IrF/IrAl(110) with mixed Al/Ir termination
functional: rev-vdW-DF2
remark: this method missed its lab check
formation energy, ΔE_form, using solid Ir, HF gas and H2 gas as references: 0.88 eV

NH2NH adsorbed on Ru(0001) precovered with 1.3 dmbd per nm², 1.59 nm² cell, dmbd: 2,3-dimethylbutadiene
functional: r²SCAN+rVV10//rev-vdW-DF2
remark: the same calculation in rev-vdW-DF2 missed its lab check on clean surfaces; the clean surface's cell may differ in width
adsorption energy relative to that on the clean surface (positive = destabilized): 0.28 eV

gaseous MoF4(OH)⁻, anion of: tetrafluoro(hydroxo)molybdenum
functional: ωB97M-V//ωB97X-D3(BJ)
spin multiplicity of the ground state: 3

Al2O3 (space group R-3c), corundum-type structure, in hydrostatic tension
functional: r2SCAN
remark: not checked against measurements; in r2SCAN an instability sets in before the peak
theoretical isotropic tensile strength σth (first peak in true stress): 42.9 GPa
average linear strain (engineering) at peak stress: 12 %
ideal strength normalized by the triaxial modulus 3B: 0.055